DFT results

Compound; Symmetry; System; Theory; Remark; Result; experiment
MoSe₃TeW; -; isolated sheet, +1.5% uniaxial strain in its plane, at right angles to a shortest lattice vector; DFT (PBE); -; me* 0.46 m_e; -
MoSSe; P3m1; -; GFN1-xTB (tight binding); doubtful: it relaxed to a cell whose proportions differ from the given one's by over 8%; energy relative to the P6̄m2 ordering with 35% unlike pairs 11.78 meV per atom; -
Cu3Au-type Pt₃Ti; -; +1.2% biaxial strain in the (001) plane; r2SCAN meta-GGA; without LO-TO splitting; highest phonon wavenumber at q = 0 (without LO–TO splitting) 171 cm^-1; -
In₂O₃ (indium sesquioxide); R3̄; -; PBE+D3; -; ΔHf -1.5 eV/atom; In2O3 (Ia-3): formation enthalpy -222.47 kcal/mol (298 K)
CsSr2AsCl2; P-6m2; -; WC; -; directional harmonic mean hole mass ⟨1/mh*⟩⁻¹ 0.972 m_e; -
Al4As3Sb; Pmm2; -; r2SCAN meta-GGA; without LO-TO splitting; highest phonon wavenumber at q = 0 (without LO–TO splitting) 380 cm^-1; -
Ga₂InN₃; Imm2; -; DFT (PBE); -; K0 151 GPa; -
Y2CuO4; I4/mmm; on the lattice of Y2AgO4; DFT (PBEsol); -; "mean nearest-neighbour (NN) spacing 2.158 Å; mean Cu-site bond distance (CN = 4) 1.998 Å"; -
PtRu₅; P3̄m1; -; revPBE; -; electronic density of states near the Fermi level (within about 0.2 eV) 1.028 states/eV per atom; -
AuPt₃; Pm3̄m; -; DFT (PBEsol); doubtful; average electron speed at the Fermi level 3.662 10⁵ m/s; -
HgP₄Pb₃V; P4̄3m; at 6 GPa; SCAN; doubtful; electronic density of states near the Fermi level (within about 0.2 eV) 0.448 states/eV per atom; -
Sb₂Se₃ (antimony(III) selenide); C2/m; -; r2SCANh; doubtful: the step to a band edge, which was taken from another method's bands, may not hold here; calculated min. direct gap 0.666 eV; Sb2Se3 (phase not stated): smallest direct gap 1.17 eV (polycrystal, stoichiometric)